At the r2SCAN level, the (110) surface of L12 FePt3 [Pm-3m] (ending in 2 Pt over FePt) shows a workfunction of 4.9 eV.
At the r2SCAN level, NaZn13-type LaCu13(110) (LaCu-terminated, with Cu beneath) shows a workfunction of 3.3 eV.
At the r2SCAN level, the (100) surface of SrPdIn2 [Cmcm] (ending in SrPdIn2 over SrPdIn2) shows a workfunction of 3.6 eV.
According to r2SCAN, V3O5F(001) [Pmn21] (F-terminated, with V beneath) has a workfunction of 5.1 eV.
According to r2SCAN, a (101) slab of barium lutetium oxide (Ba3Lu2O7) [I4/mmm] (terminated by half a layer of Ba, with O beneath) has a workfunction of 3.7 eV.
According to r2SCAN, a (0001) slab of bismuth ruthenium oxide (BiRu2O6) [P-31m] (terminated by 3 O, with 2 Ru beneath) has a workfunction of 7.8 eV.
At the r2SCAN level, a (0001) slab of tantalum niobium carbide (TaNbC) [P3m1] (Ta-terminated, with C beneath) shows a workfunction of 4.9 eV.
According to r2SCAN, a (101) slab of barium copper arsenide (BaCu6As2) [P4/mmm] (terminated by half a layer of As, with Cu beneath) has a workfunction of 4.8 eV.